Simulation summary

According to DFT (r2SCAN), a (111)-oriented surface of GaSc<sub>3</sub>O<sub>6</sub> (Ia-3) (on: cation) has a cation-site CO adsorption energy of -0.39 eV, a cation-site H<sub>2</sub>O adsorption energy of -0.98 eV and an adsorption energy difference (CO minus H<sub>2</sub>O) at a metal or metalloid cation site of 0.60 eV.
At the DFT (r2SCAN) level, KInTe2 (I4/mcm) shows a ΔE<sub>f</sub> of -0.89 eV atom⁻¹.
At the r²SCAN+rVV10 level, a (100)-oriented surface of kesterite SnBeCu<sub>2</sub>Se<sub>4</sub> shows an E<sub>surf</sub> of 0.82 J m-2.
At the DFT (r2SCAN) level, IrYGe (Pnma) shows a ΔE<sub>f</sub> of -1.02 eV atom⁻¹.
According to RPBE, Zr<sub>2</sub>YN<sub>3</sub> (I4/mmm) has a RPBE adsorption energy of H of -0.13 eV.
At the revTPSS level, Pd<sub>5</sub>B (P2<sub>1</sub>/c) shows a density of 11.14 g/cm³ and a DOS at the Fermi level of 0.34 per eV per atom.
At the hybrid DFT (HSE06) level, ScSCl (Pmmn) shows a calculated smallest direct gap of 3.07 eV.
At the hybrid DFT (HSE06) level, In<sub>2</sub>O<sub>3</sub> (indium(III) oxide) (Pnma) shows a calculated band gap of 1.71 eV. Measurements on In2O3 (bixbyite, Ia-3) find an optical gap of 3.71 eV.
At the DFT (r2SCAN) level, SrZn(CO3)2 (R-3) shows a bulk modulus K of 96 GPa.
At the DD-r²SCANH with spin-orbit coupling level, Zr2TiO6 (P42/mnm) shows a calculated band gap of 4.68 eV.
According to DFT (r2SCAN), a (110)-oriented surface of sillenite-type GaBi<sub>12</sub>O<sub>20</sub> has a ΔE<sub>ads</sub> of undissociated H<sub>2</sub>O at the r²SCAN level of -0.71 eV.
According to RPBE, a (001)-oriented surface of InAg<sub>5</sub>Mg<sub>4</sub> (P4/mmm) (remark: relaxed again to a volume 8% larger than its try's) has a RPBE adsorption energy of H of 0.24 eV.
At the DFT (r2SCAN) level, a (11-21)-oriented surface of Bi<sub>2</sub>Mg<sub>2</sub>Yb (P-3m1) shows a ΔE<sub>ads</sub>(CO) at the r²SCAN level of -0.87 eV, a ΔE<sub>ads</sub>(H<sub>2</sub>O) at the r²SCAN level of -1.02 eV and a r2SCAN adsorption energy difference (CO minus H<sub>2</sub>O) of 0.16 eV.
At the DFT (r2SCAN) level, TiMg<sub>4</sub>N<sub>4</sub> (P-1) shows a minimum anti-site pair energy of 1.23 eV.
At the DFT (r2SCAN) level, IrLaO<sub>3</sub> (Pnma) shows a density of 9.89 g/cm³, a formation energy ΔE<sub>cp</sub> relative to the most competing phases of 75 meV atom⁻¹ and a cohesive energy E<sub>c</sub> of 6.15 eV atom⁻¹.
At the DFT (r2SCAN) level, Ti<sub>2</sub>ZrO (Cmmm) shows a ΔE<sub>f</sub> of -1.56 eV atom⁻¹.